Simulation summary

With r2SCAN+rVV10, we obtain for the etch step (*NH)2(*O)SiF + HF(g) + HF(g) → (*NH)2SiF2 + *OH + HF(g) (HF breaking the Si-O back bond, with a second HF as the proton's relay) on amorphous Si2N2O with 1.7 × 10¹⁴ NH2/cm², 3.4 × 10¹⁴ OH/cm² and 3.4 × 10¹⁴ NH/cm² (Si center with initial d(Si–F) = 1.59 Å, d(Si–O) = 1.64 Å and d(Si–N) = 1.69, 1.71 Å, breaking the 1.64 Å bond, cell area 1.18 nm²) (remark: its edge-sharing tetrahedra may be unusually reactive; one patch of a glass that a learned potential made; one site of one small amorphous model; the surface is metastable, as it has a lower form) a length of the newly formed Si–F bond in the product of 1.58 angstrom and a length of the newly formed O–H bond in the product of 0.98 angstrom.
With r2SCAN+rVV10, we obtain for the etch step (*GeH)(*Si)2Si(OH) + HF(g) + H2O(g) → (*GeH)(*Si)SiF(OH) + *SiH + H2O(g) (HF breaking the Si-Si back bond, with H2O as the proton's relay) on Si0.5Ge0.5(100) with Si–OH and Ge–H on every dimer, alternating between the two sides of the row (initial d(Si–O) = 1.66 Å, d(Si–Si) = 2.35 and 2.36 Å, d(Si–Ge) = 2.47 Å at the reacting Si, 2.35 Å bond cleaved, 1.22 nm² supercell) (remark: one random arrangement of the alloy; other bonds change too) a length of the newly formed Si–F bond in the product of 1.61 angstrom and a length of the newly formed Si–H bond in the product of 1.48 angstrom.
Calculations on the etch step (*N)2(*NH)SiF + HF(g) + NH3(g) → (*N)(*NH)SiF2 + *NH + NH3(g) (HF breaking the Si-N back bond (to *N), with NH3 as the proton's relay) on β-Si3N4(0001) surface with 6.0 F atoms and 6.0 NH groups per nm² (1.50 nm² surface cell) with r2SCAN+rVV10 (remark: the product has a lower form) yield a length of the newly formed Si–F bond in the product of 1.59 angstrom and a length of the newly formed N–H bond in the product of 1.01 angstrom.